First-principles data

Calculations on the etch step (*O)2SiF2 + CHF3(g) → (*O)SiF3 + *OCHF2 (CHF3 breaking the Si-O back bond; once the site has reacted with 1 HF) on amorphous SiO2 slab carrying 4.1 F atoms per nm² of surface (1.45 nm² slab cell, reaction at the Si with starting bonds of 1.56 and 1.57 Å to F and 1.60 and 1.60 Å to O, of which the 1.60 Å one is cleaved) with transition-state theory on RPBE//r²SCAN+rVV10 (remark: r2SCAN+rVV10 missed its lab check on barriers; one patch of a glass that a learned potential made; one site of one small amorphous model; the surface is metastable, as it has a lower form) yield a log10 of the rate of crossing the barrier in s⁻¹ (from the gas at 1 Torr, per free site, 25 °C) of -50.2, a log10 of the rate of crossing the barrier in s⁻¹ (from the gas at 1 Torr, per free site, 250 °C) of -28.1 and a log10 of the rate of crossing the barrier in s⁻¹ (from the gas at 1 Torr, per free site, 600 °C) of -16.1.
Calculations on the recoil ejection of HfF from the surface of fluorinated monoclinic HfO2(-111), with 18.3 F per nm², then modified (O replaced by 2 F: 2.3 per nm²) (collective outward-normal kick to HfF, 4 Hf-F and 1 Hf-O surface bonds, Hf 2.01 Å below the highest atom, 1.31 nm² cell, 0 K) with RPBE on r²SCAN geometries (remark: not checked against measurements) yield a frozen-atom removal energy (to take neutral HfF far away with every atom frozen) of 18.38 eV.